Simulation summary

ωB97X-D3(BJ) predicts that gaseous BF3(NHMe2) (name: (dimethylamine)trifluoroboron) has a B Hirshfeld charge of 0.23 e, a Hirshfeld charge q(F) per atom of -0.21 e and a Hirshfeld charge on the dimethylamine ligand of 0.42 e.
ωB97X-D3(BJ) predicts that gaseous BCl(OH) (name: chloro(hydroxo)boron) has a B Hirshfeld charge of 0.12 e, a Cl Hirshfeld charge of -0.08 e, a Hirshfeld charge on the OH ligand of -0.05 e, a Hirshfeld spin density on B of 0.76, a Hirshfeld spin density on Cl of 0.14 and a Hirshfeld fragment spin population ρ_spin of the hydroxo ligand of 0.11.
ωB97X-D3(BJ) gives gaseous BO2 (name: boron dioxide) a B Hirshfeld charge of 0.41 e, a Hirshfeld charge q(O) per atom of -0.20 e, a Hirshfeld spin density on B of -0.05 and a Hirshfeld spin population per O atom of 0.53.
ωB97X-D3(BJ) predicts that gaseous BF(NH2)⁻ (singlet, anion of: amidofluoroboron) has a B Hirshfeld charge of -0.48 e, a F Hirshfeld charge of -0.28 e and a total Hirshfeld charge of the coordinated NH2 group of -0.25 e.
ωB97X-D3(BJ) predicts that gaseous BBr3(OMe2)⁺ (doublet, cation of: tribromo(dimethyl ether)boron) has a B Hirshfeld charge of 0.09 e, a lowest Hirshfeld (stockholder) charge at any one bromine centre of -0.01 e, a Hirshfeld charge of the most positive bromine atom of 0.19 e, a Hirshfeld charge on the dimethyl ether ligand of 0.53 e, a Hirshfeld spin density on B of 0.02 and a lowest Hirshfeld spin population on a single Br atom of 0.00.
ωB97X-D3(BJ) gives gaseous BCl(NEtMe) (name: chloro(ethylmethylamido)boron) a B Hirshfeld charge of 0.06 e, a Cl Hirshfeld charge of -0.10 e, a sum of Hirshfeld atomic charges over the ethylmethylamido ligand of 0.04 e, a Hirshfeld spin density on B of 0.75, a Hirshfeld spin density on Cl of 0.13 and a Hirshfeld spin population of the ethylmethylamido group of 0.11.
ωB97X-D3(BJ) predicts that gaseous BCl2(dmae)⁺ (doublet, cation of: dichloro(2-dimethylaminoethoxy)borane) has a B Hirshfeld charge of 0.15 e, a lowest Hirshfeld (stockholder) charge at any one chlorine centre of -0.04 e, a Hirshfeld charge of the most positive chlorine atom of 0.09 e, a Hirshfeld charge on the 2-dimethylaminoethoxo ligand of 0.80 e, a Hirshfeld spin density on B of 0.01 and a lowest Hirshfeld spin population on a single Cl atom of 0.01.
ωB97X-D3(BJ) gives gaseous BBr3(NCMe) (name: (acetonitrile)tribromoboron) a B Hirshfeld charge of 0.06 e, a Hirshfeld charge q(Br) per atom of -0.15 e and a Hirshfeld charge on the acetonitrile ligand of 0.40 e.
ωB97X-D3(BJ) predicts that gaseous B(SiH3)⁻ (doublet, anion of: (silyl)boron) has a B Hirshfeld charge of -0.59 e, a Hirshfeld (stockholder) charge q on the silyl ligand of -0.41 e, a Hirshfeld spin density on B of 0.73 and a Hirshfeld ρ_spin(SiH₃) of 0.27.
ωB97X-D3(BJ) gives gaseous BHBr2⁺ (doublet, cation of: dibromoborane) a B Hirshfeld charge of 0.24 e, a H Hirshfeld charge of 0.03 e, a Hirshfeld charge q(Br) per atom of 0.37 e, a Hirshfeld spin density on B of 0.01, a Hirshfeld spin density on H of 0.00 and a Hirshfeld spin population per Br atom of 0.49.
ωB97X-D3(BJ) predicts that gaseous BOCl⁺ (doublet, cation of: chlorooxoboron) has a B Hirshfeld charge of 0.57 e, an O Hirshfeld charge of 0.07 e, a Cl Hirshfeld charge of 0.35 e, a Hirshfeld spin density on B of 0.05, a Hirshfeld spin density on O of 0.84 and a Hirshfeld spin density on Cl of 0.12.
ωB97X-D3(BJ) predicts that gaseous BMe2(NMe3) (name: dimethyl(trimethylamine)boron) has a B Hirshfeld charge of -0.06 e, a stockholder (Hirshfeld) charge on each methyl ligand of -0.16 e, a Hirshfeld charge on the trimethylamine ligand of 0.38 e, a Hirshfeld spin density on B of 0.63, a Hirshfeld spin population of each methyl group bound to the central atom of 0.11 and a Hirshfeld spin population on the trimethylamine ligand of 0.16.